Computed values

[vdW-DF3-opt1] Sn4C2AsSe (P-6m2): calculated electronic band gap = 0.00 eV
[HSE06] PbCaK2I6 (No. 225): onset of the high-absorption region (α ≥ 10/μm) = 4.074 eV, reflectance at 589 nm = 10.91 %, 589 nm refractive index = 1.986, imaginary part of the refractive index at 589 nm = 0.000, 193 nm refractive index = 1.600, imaginary part of the refractive index at 193 nm = 1.229